First-principles data

| formula | space group | theory | electron effective mass in the ab plane [m_0] | electron effective mass along the c axis [m_0] |
|---|---|---|---|---|
| trigonal Gd<sub>6</sub>MnSi<sub>2</sub>S<sub>14</sub> | P3 | DFT (r2SCAN) | 2.3 | 1.2 |